First-principles data

InAlP2 (space group P-4m2), Be on Al's site; r2SCAN; QTAIM charge of the Be atom with the defect in the 0 charge state 1.61 e; QTAIM charge of the Be atom with the defect in the -1 charge state 1.62 e